First-principles data

DFT-HSE06 run on Sr₂ZnN₂ (I4/mmm) finished: calculated direct band gap = 1.69 eV
DFT-HSE06 run on MgNiBr₆ (Pnn2) finished: calculated direct band gap = 1.29 eV
HSE06+D3 run on Hf₂Sn₂Se₅S (Pmn2₁) finished: calculated direct band gap = 1.11 eV, crystallographic density D_x = 6.87 g/cm^3, energy relative to competing phases = 7 meV atom⁻¹
DFT-HSE06 run on NaErS₂ (R3̄m) (remark: 4f levels left out) finished: calculated direct band gap = 4.12 eV
DFT-HSE06 run on KBO2 (R-3c) finished: calculated direct band gap = 5.98 eV
DFT-HSE06 run on NaInS2 (R-3m) finished: calculated direct band gap = 3.05 eV, crystallographic density D_x = 4.00 g/cm^3, energy relative to competing phases = -58 meV atom⁻¹
DFT-HSE06 run on KBiF4 (P4/mmm) finished: calculated direct band gap = 6.60 eV
DFT-HSE06 run on As₄S₃ (R3) finished: calculated direct band gap = 2.32 eV